Q: What does r2SCAN+rVV10//rev-vdW-DF2 give for the reaction Al(CH3)3* → Al(CH3)2* + CH3* on Ru(0001) precovered with 5.9 Cl per nm² (1.02 nm² cell) (remark: the same calculation in rev-vdW-DF2 missed its lab check on clean surfaces' barriers)?
A: The activation energy from the adsorbed reactant is 0.17 eV and the transition-state level on the energy profile, with the gas-phase reactant as zero is -1.31 eV.

Task: estimate the RPBE//rev-vdW-DF2 result for adsorbed Si2H6 → adsorbed SiH3SiH2 + adsorbed H on Ir(111) bearing 2.5 Me-amd ligands per nm² (1.61 nm² cell, Me-amd: N,N'-dimethylacetamidinate) (remark: it may split as it lands; the saddle is mainly another motion than the bond's breaking; further bonds break past the saddle; the reactant is unbound in this method, so this means little).
Answer: activation energy from the adsorbed reactant 0.67 eV

Q: What does optB88-vdW//rev-vdW-DF2 give for the reaction Rh(EtCp)(cod)* → Rh(cyclo[CH2CH2CHCHCH2CHCHCH])(EtCp)* + H* on Rh(211) precovered with 1.1 (EtCp) per nm² (1.78 nm² cell, cod: 1,5-cyclooctadiene) (remark: the same calculation in rev-vdW-DF2 missed its lab check on clean surfaces' barriers; an adsorbate's ring lies on the surface, and has nearly left its metal)?
A: The activation energy from the adsorbed reactant is 1.05 eV.